First-principles data

According to DFT (r2SCAN), Rh$_2$ScF$_9$ [P321] has a K$_0$ of 46 GPa.